DFT results

gaseous CF3CH2I, name: 1,1,1-trifluoro-2-iodoethane; ωB97X-D3(BJ); C-F bond length 1.349 Å; C-C distance 1.512 Å; C-H bond length 1.087 Å; C-I bond length 2.112 Å
gaseous (CF3)2CO⁺, doublet, cation of: hexafluoroacetone; ωB97X-D3(BJ); C-F bond length 1.299 Å; shortest C-C bond length 1.716 Å; longest C-C bond length 1.721 Å; C-O bond length 1.152 Å